{"compound": "Cu2O", "space_group": "I41/amd", "method": "DFT (r2SCAN)", "nearest neighbours (Cu–O) [Å]": 1.87}
{"compound": "AcPdPtO6", "space_group": "P-31c", "method": "DFT (r2SCAN)", "resistivity times mean free path along worst axis [×10⁻¹⁶ Ω m²]": 43.9, "spin polarisation of current [%]": -68}
{"compound": "Ca2Rh3As2", "space_group": "C2/m", "method": "DFT (r2SCAN)", "elastic constant (C44) [GPa]": 50.2, "elastic constant (C55) [GPa]": 28.7, "elastic constant (C66) [GPa]": 39.3, "elastic constant (C15) [GPa]": -5.0, "elastic constant (C25) [GPa]": -5.9, "elastic constant (C35) [GPa]": 11.5}
{"compound": "Ca₃MgZn₃", "space_group": "P2₁/m", "method": "DFT (r2SCAN)", "states at the Fermi level per eV per atom of its element (Ca 3d)": 0.69, "states at the Fermi level per eV per atom of its element (Zn 3d)": 0.006}
{"compound": "BaCaMgAu₂", "space_group": "I-4m2", "method": "DFT (r2SCAN)", "mean Bader basin volume (Ba) [Å³]": 29.5, "mean Bader basin volume (Ca) [Å³]": 15.1, "mean Bader basin volume (Mg) [Å³]": 11.7, "mean Bader basin volume (Au) [Å³]": 42.0}
{"compound": "Pd₅Zn₂Sb", "space_group": "Fmm2", "method": "DFT (r2SCAN)", "electrons per atom (filled shells, Pd 4d)": 9.4, "band centre from the Fermi level (filled shells, Pd 4d) [eV]": -3.12, "electrons per atom (filled shells, Zn 3d)": 10, "band centre from the Fermi level (filled shells, Zn 3d) [eV]": -7.48, "electrons per atom (filled shells, Sb 5s)": 1.6, "band centre from the Fermi level (filled shells, Sb 5s) [eV]": -10.48}
{"compound": "Ir₂ZnSi", "space_group": "Cmcm", "method": "DFT (r2SCAN)", "plasma frequency [eV]": 5.43, "rms Fermi velocity [×10⁵ m/s]": 5.91, "resistivity times mean free path [×10⁻¹⁶ Ω m²]": 11.1, "lowest plasma frequency [eV]": 2.88, "highest plasma frequency [eV]": 6.43, "resistivity times mean free path along best axis [×10⁻¹⁶ Ω m²]": 7.79}
{"compound": "Sr₂Cu₃P₄", "space_group": "Ibam", "method": "DFT (r2SCAN)", "colour CIELAB (L*)": 67, "colour CIELAB (a*)": -1, "colour CIELAB (b*)": -5, "colour CIELAB (C*)": 5}
{"compound": "Gd4CoCl5", "space_group": "C2/m", "method": "r2SCAN+rVV10", "magnetic moment [μB/atom]": 0.0}
{"compound": "Na2Li2CeO4", "space_group": "C2/m", "method": "DFT (r2SCAN)", "formation energy [eV/atom]": -2.4}
{"compound": "Ca₂Au₂Sb", "space_group": "Immm", "method": "r2SCAN+rVV10", "states at the Fermi level per eV per atom of its element (Ca 3d)": 0.38, "states at the Fermi level per eV per atom of its element (Au 5d)": 0.046, "states at the Fermi level per eV per atom of its element (Sb 5s)": 0.057, "states at the Fermi level per eV per atom of its element (Sb 5p)": 0.25}
{"compound": "Cs₅As₂Cl₂", "space_group": "Cmce", "method": "r2SCAN+rVV10", "electron density of states mass [m_e]": 3.9, "effective density of conduction states at 300 K [per cm³]": 1.9e+20, "distance to the next conduction band of its spin [eV]": 0.00, "hole mass [m_e]": 32, "hole density of states mass [m_e]": 13, "effective density of valence states at 300 K [per cm³]": 1.2e+21}
{"compound": "ZnVSi₂O₆", "space_group": "C2/c", "method": "r2SCAN+U", "shear modulus [GPa]": 60.2, "Young's modulus [GPa]": 152, "Poisson ratio": 0.26, "density [g/cm³]": 3.99, "hydrostatic bulk modulus [GPa]": 97.8, "universal anisotropy index": 0.95}
{"compound": "ZrAg₂", "space_group": "I4/mmm", "method": "DFT (r2SCAN)", "absorption of a small sphere in water (400 to 700 nm) [μm²/μm³]": 19, "absorption of a small sphere in water (700 to 1350 nm) [μm²/μm³]": 4.5}
{"compound": "Y₂SnSe₄", "space_group": "Fd-3m", "method": "r2SCAN+rVV10", "formation energy [eV/atom]": -1.6}
{"compound": "CaFe2Ti2(PO4)6", "space_group": "R3", "method": "r2SCAN+U", "mean Bader charge (Ca) [e]": 1.70, "mean Bader charge (Fe) [e]": 2.10, "mean Bader charge (Ti) [e]": 2.51, "mean Bader charge (P) [e]": 3.90, "mean Bader charge (O) [e]": -1.43}